Computed values

[r2SCAN with half a core hole] InGaZnO4 quenched into the amorphous state at 270 K ps⁻¹, O atom (neighbours Ga at 1.80 Å (which has 4 O), Ga at 1.85 Å (4 O), In at 2.24 Å (6 O)), undefected host, quenched structure no. 2, broadening width 1 eV, energies corrected to reproduce the experimental peak in ZnO (remark: such values missed their lab check; a learned potential made the glass): onset of the O K-edge absorption (where the cross-section reaches 0.25 Mb) = 532.58 eV, centroid of the O K-edge absorption (over 528 to 548 eV) = 538.94 eV, peak energy of the O K-edge absorption (1st of 2 peaks) = 535.1 eV, peak energy of the O K-edge absorption (2nd of 2 peaks) = 540.9 eV